- low-density a-InGaZnO4 (ρ = 4.75 g/cm³), Ga atom (bonded to 4 O; 3.10 Å from the defect) at interstitial H (charge +1; as a hydroxyl; nearest metals Ga at 2.3 Å, Ga at 2.6 Å, In at 2.7 Å, Ga at 2.9 Å and Ga at 3.1 Å): r2SCAN meta-GGA (remark: not checked against measurements; a learned potential made the glass; includes a lasting rearrangement of the glass; without the cell's charged background, about 0.2 eV higher per unit of positive charge; with the core hole its sign may differ) initial-state ΔBE(Ga 1s) vs. the Ga mean in the defect-free film 0.12 eV, initial-state Ga 1s core-level shift (CLS) from the same atom's binding energy in the pristine structure 0.43 eV